Computed values

With MACE-MPA-0 (machine-learned potential), we obtain for a neutral aluminum vacancy defect (v$_\text{Al}$) in Pt$_5$Al [P$\bar{6}$2m] (36-atom simulation cell, Al-rich chemical potentials) a ΔE$_f$ of 3.6 eV.

Calculations on Rh$_3$Sn(1 1 1) surface [Pm$\bar{3}$m] (11.3 Å thick) with HSE06 (remark: doubtful: it includes the strain energy of another functional's geometry) yield a surface energy of 1.4 J m-2.

With HSE06+D3(BJ), we obtain for a neutral hafnium vacancy defect (v$_\text{Hf}$) (next to 4 S and 2 Se) in Hf$_3$TaS$_2$Se$_6$ [P2/m] (simulation box of 36 atoms) (remark: doubtful: the cell, or its vacuum, may be too small for this result) an electronic density of states near the Fermi level (within about 0.4 eV) of 0.124 states/eV per atom.

Calculations on Sc$_4$Au$_2$AgGa [R$\bar{3}$m] with TM yield an electronic density of states near the Fermi level (within about 0.4 eV) of 0.845 states/eV per atom.